Formula	Symmetry	Method	E_f [eV/atom]
Sc2FeGa	P4/mmm	r2SCAN	-0.34
Na₂HgCdF₈	P-1, #2	r2SCAN	-2.04